r2SCAN+rVV10 gives an O vacancy near the HfO₂/SiO₂/Si₀.₇₅Ge₀.₂₅(001) interface (Si₀.₇₅Ge₀.₂₅ strained to Si) (0.3 Å into the Si0.75Ge0.25 from interface 1, the upper (001) face of Si0.75Ge0.25 against SiO2, total charge 0, reaction: Si-Si + HF → Si-F + H-Si) (remark: one path at one site in one model; not checked against measurements) a forward reaction barrier of 1.17 eV, a reverse barrier of 1.67 eV and an EFS − EIS of -0.51 eV.

HISS gives a Ge dangling bond (backed by two Ge and one O) near the interface of GeO2 on Ge(001) (0.9 Å into the Ge from interface 1, total charge 0, reaction: Ge-H → bare Ge + H in a nearby bond) (remark: one path at one site in one model; not checked against measurements) a forward reaction barrier of 2.26 eV, a reverse barrier of 0.71 eV and an EFS − EIS of 1.55 eV.